With r2SCAN+rVV10, we obtain for the reaction Si-O + H2 → Si-H + H-O of one molecule with one Si-O bond in a-SiO₂ after densification (Si–O site (1.65 Å, chosen for a low product energy), transition state: attacked Si bonded to 4 O, leaving O to 2 Si, angle 124° relative to the bond) (remark: the glass is a bond-switching model) an imaginary frequency (rest of the glass fixed) of 1041 cm⁻¹, a r(Si_attacked–O_leaving) of 1.96 Å, a distance from the molecule-derived attacking H to the attacked Si site of 1.67 Å, a d(H_attacking–H_transferred) of 0.97 Å and an O(leaving)–H(transferred) distance of 1.24 Å. With r2SCAN+rVV10, we obtain for the reaction Ge-Se + CH3OH → Ge-OCH3 + H-Se of one molecule with one Ge-Se bond in glassy GeSe (at one 2.42 Å bond picked as typical, with the attacked Ge bonded to 3 Se and 1 Ge, and the leaving Se to 2 Ge at an angle of 93° to the bond, at the transition state) (remark: a learned potential made the glass; leaves out any barrier to the bond's final parting; a higher saddle may lie on the way) an imaginary frequency (rest of the glass fixed) of 577 cm⁻¹, a r(Ge_attacked–Se_leaving) of 2.58 Å, a Ge···O separation of the attacked centre and the guest molecule's O of 1.96 Å, an O(molecule)–H(transferred) distance of 1.54 Å and a Se(leaving)–H(transferred) distance of 1.57 Å. Calculations on the reaction Na-O + NH3 → Na-NH2 + H-O of one molecule with one Na-O bond in glassy Na₂Si₂O₅ (representative Na–O bond of 2.24 Å, attacked Na 5-coordinated by O, leaving O bonded to 1 Si and 3 Na at 86°, 116° and 120° to the bond, transition state) with r2SCAN+rVV10 (remark: a learned potential made the glass; other bonds change too; the attacked bond doesn't fully break; a higher saddle may lie on the way) yield an imaginary frequency (rest of the glass fixed) of 216 cm⁻¹, a r(Na_attacked–O_leaving) of 3.00 Å, a Na···N separation of the attacked centre and the guest molecule's N of 2.20 Å, a N(molecule)–H(transferred) distance of 2.37 Å and an O(leaving)–H(transferred) distance of 0.98 Å. Calculations on the reaction Si-Si + HCl → Si-Cl + H-Si of one molecule with one Si-Si bond in amorphous SiOₓ with x = 1.75 (modelled as Si40O70) (at one 2.35 Å bond picked for a low transition state, with the attacked Si bonded to 3 O and 1 Si, and the leaving Si to 3 O and 1 Si at angles of 102°, 103° and 132° to the bond, at the transition state) with r2SCAN+rVV10 (remark: the glass is a bond-switching model; the highest of 2 saddles) yield an imaginary frequency (rest of the glass fixed) of 703 cm⁻¹, an interatomic distance between the attacked and leaving silicon atoms of 2.65 Å, a Si···Cl separation of the attacked centre and the guest molecule's Cl of 3.43 Å, a Cl(molecule)–H(transferred) distance of 1.81 Å and a Si(leaving)–H(transferred) distance of 1.63 Å. With r2SCAN+rVV10, we obtain for the reaction Si-O + CH3OH → Si-OCH3 + H-O of one molecule with one Si-O bond in porous OSG low-k dielectric (SiCOH) with Si:CH3 = 3:2 (represented by Si₂₇C₁₈O₄₅H₅₄) (transition state of the attack on Si with 3 O and 1 C neighbours, at one 1.64 Å bond chosen for a low-lying TS, the departing O joined to 2 Si at 128° to the bond) (remark: the glass is a bond-switching model) an imaginary frequency (rest of the glass fixed) of 399 cm⁻¹, a r(Si_attacked–O_leaving) of 2.05 Å, a Si···O separation of the attacked centre and the guest molecule's O of 1.79 Å, an O(molecule)–H(transferred) distance of 1.07 Å and an O(leaving)–H(transferred) distance of 1.39 Å.